## Ba3Mn2O7 in Imm2
SevenNet-l3i5 (machine-learned potential) results
remark: doubtful; without LO-TO splitting
maximum zone-center phonon frequency (no LO-TO splitting): 470 cm⁻¹